* the gas-phase dissociative ionization e⁻ + HfHCl → HfH⁺ + Cl + 2 e⁻: r2SCAN-D4//ωB97X-D3(BJ) (remark: not checked against measurements) thermochemical threshold energy at 0 K 12.10 eV
* gas-phase dissociative electron attachment e⁻ + Nb(NMe2)4 → Nb(NMe2)3 + NMe2⁻: PBE0-D3(BJ)//ωB97X-D3(BJ) (remark: not checked against measurements) thermochemical threshold energy at 0 K 3.05 eV
* dissociative electron capture by gaseous Al(CF<sub>3</sub>)Cl to give Al(CF<sub>3</sub>) + Cl⁻: B2GP-PLYP-D3(BJ)//ωB97X-D3(BJ) (remark: not checked against measurements) thermochemical threshold energy at 0 K -0.11 eV
* gas-phase dissociative electron attachment e⁻ + dmap → CH2NMe2⁻ + MeCHO, parent molecule: 1-dimethylamino-2-propoxyl radical: PBE0-D3(BJ)//ωB97X-D3(BJ) (remark: not checked against measurements) thermochemical threshold energy at 0 K 0.58 eV
* dissociative electron capture by gaseous FeI<sub>2</sub>(CO)<sub>3</sub> to give FeI(CO)<sub>3</sub> + I⁻: r2SCAN-D4//ωB97X-D3(BJ) (remark: not checked against measurements; a ground state's spin is unsure) thermochemical threshold energy at 0 K -1.65 eV
* electron-attachment-induced NH<sub>2</sub> loss from gas-phase ZnCl(NH<sub>2</sub>) giving ZnCl⁻: CCSD(T)//ωB97X-D3(BJ) (remark: not checked against measurements) thermochemical threshold energy at 0 K 1.48 eV
* gas-phase ion-pair formation e⁻ + CuCp(PF3) → Cu(PF3)⁺ + Cp⁻ + e⁻: PBE0-D3(BJ)//ωB97X-D3(BJ) (remark: not checked against measurements) thermochemical threshold energy at 0 K 8.52 eV
* the gas-phase dissociative ionization e⁻ + CH2=CMeCOOMe → CH3C(CH2)CO2⁺ (as loosely held pieces) + CH3 + 2 e⁻, parent molecule: methyl methacrylate: CCSD(T)//ωB97X-D3(BJ) thermochemical threshold energy at 0 K 12.98 eV